Ni3Fe5 (space group Cmmm) by PBEsol => energy of formation 0.01 eV per atom
NiCoCr6 (space group P-6m2) by PET-OMat-S (machine-learned potential) => energy of formation 0.25 eV per atom
Zr2I5F (space group Amm2) by HSE06+D3(BJ) => energy of formation -1.71 eV per atom
Fe9Hf2Sc (space group R-3m) by MACE-MPA-0 (machine-learned potential) => energy of formation -0.22 eV per atom
La2Y4Au4ZnAgIn6 (space group Imm2) by BEEF-vdW (remark: doubtful: it includes the strain energy of another functional's geometry) => energy of formation -0.60 eV per atom
BiAlSe (space group Cmc21) by r²SCAN => energy of formation -0.48 eV per atom
AgBaTeF (space group P4/nmm) by SOGGA => energy of formation -1.97 eV per atom
Zn3Hg3Se5Te (space group P3m1) by PBEsol => energy of formation -0.36 eV per atom
K2MnSe2 (space group Ibam) by HSE06 (remark: not the ground state) => energy of formation -1.25 eV per atom
Mg2PbSeTe2 (space group Cm) by OFR2 (remark: doubtful: it includes the strain energy of another functional's geometry) => energy of formation -0.77 eV per atom
CuAg3Co3Pt (space group P-4m2) by PBEsol => energy of formation 0.29 eV per atom
C10H10AuN2S8 (space group P-1) by rev-vdW-DF2 => energy of formation 0.00 eV per atom
GaSc3In2N6 (space group Pm) by r²SCAN => energy of formation -1.08 eV per atom
Li2Rb2SeTe (space group P4mm) by r²SCAN => energy of formation -1.32 eV per atom
Rb2NaTa3O9 (space group P-3m1) by r²SCAN => energy of formation -2.87 eV per atom
BiNa2Rb (space group Fm-3m) by PBEsol => energy of formation -0.38 eV per atom